Calculated properties

When CaY2O4 in Cmcm is calculated with vdW-DF-cx, the theoretical smallest direct gap is 3.158 eV.
When Cs2LiIrO6 in Fm-3m is calculated with hybrid DFT (HSE06), the theoretical smallest direct gap is 1.447 eV.
When SrSWO6 in P3 is calculated with optB88-vdW, the theoretical smallest direct gap is 3.077 eV.
We ran DFT (r2SCAN) on SiN2 in Pa-3 (biaxially strained by +1.2% in the (001) plane) and found that its theoretical smallest direct gap is 6.221 eV.
When BeZn2CdSeTe3 in Pm (at 8 GPa) is calculated with PBEsol+D3, the theoretical smallest direct gap is 1.112 eV.
When LiCa2AgBr6 in R3 (on the lattice of LiCa2AgCl6) is calculated with r²SCAN+D4, the theoretical smallest direct gap is 4.343 eV.
We ran TASK on ICl3 in P-1 (under an applied pressure of 4 GPa) and found that its theoretical smallest direct gap is 2.176 eV.
When PbO2 in Pnnm (under an applied pressure of 4.5 GPa) is calculated with hybrid DFT (HSE06) (remark: doubtful), the theoretical smallest direct gap is 0.508 eV.
When Li2ZnPbO4 in I-42m is calculated with GW (G0W0 from HSE06), the theoretical smallest direct gap is 3.067 eV.
We ran hybrid DFT (HSE06) on LiInSe2 in P-4m2 and found that its theoretical smallest direct gap is 2.204 eV and its hole mass (harmonic mean over directions) is 0.480 m_e. As measured, LiInSe2 (orthorhombic, Pna21) has a band gap of 2.86 eV (direct).
When Pb3ZnSe4 in P4/mmm is calculated with MS-B86bl (remark: doubtful: the gap is so narrow that the bands may be crossed or inverted), the theoretical smallest direct gap is 0.310 eV.
We ran DD-r²SCANH on Mg2AgInSe4 in I-42m (under biaxial strain of +1.5% in the (100) plane, other dimensions fixed) and found that its theoretical smallest direct gap is 2.583 eV.
We ran DFT (r2SCAN) on AgCuIn2Te4 in I-42m and found that its theoretical smallest direct gap is 0.211 eV.
When NaTlCdS2 in C2/m is calculated with hybrid DFT (HSE06), the theoretical smallest direct gap is 1.922 eV.
We ran hybrid DFT (HSE06) on MgLa2HfO6 in C2/m and found that its theoretical smallest direct gap is 5.760 eV.
We ran HISS on Ba3Hf2PbO9 in P-3m1 and found that its theoretical smallest direct gap is 5.763 eV.
When SrP in Immm is calculated with LAK, the theoretical smallest direct gap is 0.967 eV.
When Na2Sn2O5 in C2/m is calculated with hybrid DFT (HSE06), the theoretical smallest direct gap is 2.826 eV.
When B3PAsSb in P3m1 (biaxially strained by -0.75% in the (0001) plane) is calculated with DFT-LDA, the theoretical smallest direct gap is 1.623 eV.
We ran evGW0@r²SCAN on In3AlN4 in Pm and found that its theoretical smallest direct gap is 1.067 eV.
When MgHg2BeTe4 in P-4m2 is calculated with hybrid DFT (HSE06), the theoretical smallest direct gap is 1.405 eV.
We ran DFT (r2SCAN) on MgCd4S5 in R3m and found that its theoretical smallest direct gap is 1.802 eV.
When CaSb2ZrO6 in R3 is calculated with DFT (r2SCAN) (remark: doubtful), the theoretical smallest direct gap is 4.087 eV.
We ran RS-DDH on CsLuS2O8 in P-3m1 and found that its theoretical smallest direct gap is 9.767 eV.
We ran hybrid DFT (HSE06) on CuGaCl4 in I-4 (biaxially strained by -1% in the (001) plane) and found that its theoretical smallest direct gap is 3.890 eV.
We ran DD-r²SCANH on NaCaLuF6 in P3 and found that its theoretical smallest direct gap is 13.10 eV.
We ran hybrid DFT (HSE06) on ZnInAlO4 in Imma and found that its theoretical smallest direct gap is 3.868 eV.
When KYSSe in R3m is calculated with TASK, the theoretical smallest direct gap is 4.151 eV.
When Hg2InAlBr4 in Cm is calculated with hybrid DFT (HSE06), the theoretical smallest direct gap is 1.703 eV.
When Sn2Ge3SeTe4 in R3m (biaxially strained by -2.4% in the (11-20) plane) is calculated with DFT (r2SCAN) (remark: doubtful: the gap is so narrow that the bands may be crossed or inverted), the theoretical smallest direct gap is 0.370 eV.
We ran HISS on AgTaO3 in C2/m (biaxially strained by +0.8% in the (010) plane) and found that its theoretical smallest direct gap is 3.962 eV.
When SO2 in Aea2 is calculated with SCAN+rVV10, the theoretical smallest direct gap is 3.600 eV.